gas-phase oxidative addition Rh(EtCp) + GeH4 → RhH(EtCp)(GeH3)
functional: collision theory for hard spheres 5 Å across
remark: not checked against measurements; no saddle was found, and the real rate may be far lower; needs a change of spin, so may be far slower; may be far slower at low pressure
log10 of an upper bound on the rate constant in cm³ molecule⁻¹ s⁻¹ (100 °C, singlet path, high-pressure limit): -9.5
log10 of an upper bound on the rate constant in cm³ molecule⁻¹ s⁻¹ (200 °C, singlet path, high-pressure limit): -9.5
log10 of an upper bound on the rate constant in cm³ molecule⁻¹ s⁻¹ (300 °C, singlet path, high-pressure limit): -9.4
log10 of an upper bound on the rate constant in cm³ molecule⁻¹ s⁻¹ (400 °C, singlet path, high-pressure limit): -9.4

dimerized Si0.5Ge0.5(100)-(2×1) with all dimer atoms singly capped by fluorine, etch step F2(g) → F (on a further Si) + F (on the site's neighbour Ge and a further Ge), with the surface's Ge-Ge parted (the first reaction of F2 near the Si-Ge back bond of (*Ge)2(*GeF)SiF), at a site with one Si that starts bonded to F at 1.59, Ge at 2.38, Ge at 2.39 and Ge at 2.46 Å, 1.22 nm² cell
functional: r2SCAN+rVV10
remark: one random arrangement of the alloy; so low a frequency is only rough
lower bound on the transition state's imaginary frequency: 136 cm-1